DFT results

When MgCu in No. 63 is calculated with hybrid DFT (HSE06), the average DOS within approximately ±0.2 eV of the Fermi level is 0.277 states/eV per atom and the ⟨vF⟩ is 11.19 10⁵ m/s.
When ZrMoSeTe3 in No. 156 is calculated with rVV10, the average DOS within approximately ±0.2 eV of the Fermi level is 0.327 states/eV per atom, the arithmetic mean of the Voigt and Reuss shear moduli is 16.28 GPa, the E_Hill is 42.56 GPa, the elastic tensor component C11 is 91.43 GPa, the elastic tensor component C12 is 38.05 GPa and the elastic tensor component C13 is 15.10 GPa.
We ran DFT (PBEsol) on Ti4InGa in C2/m and found that its average DOS within approximately ±0.2 eV of the Fermi level is 0.847 states/eV per atom, its arithmetic mean of the Voigt and Reuss shear moduli is 58.70 GPa, its E_Hill is 151.6 GPa, its Hill-averaged Poisson ratio is 0.291, its speed of sound (longitudinal, polycrystalline) is 5.670 km s⁻¹ and its aggregate shear-wave velocity VS is 3.076 km s⁻¹.
We ran hybrid DFT (HSE06) on SrAg2Al2 in No. 139 and found that its average DOS within approximately ±0.2 eV of the Fermi level is 0.370 states/eV per atom.